Computed values

Co₈Ga₇Ge₅ (P3m1) was studied in DFT (r2SCAN), where its volume equals 13.3 Å3/atom. Ag2UW2O10 (Pnma) was studied in DFT (r2SCAN), where its ρ_calc equals 8.06 g/cm^3, its energy relative to competing phases equals -18 meV per atom and its cohesive energy Ec equals 5.86 eV per atom.